Calculated properties

r²SCAN gives Ca2BiSbO6 in R-3 an electron effective mass of 0.62 mₑ.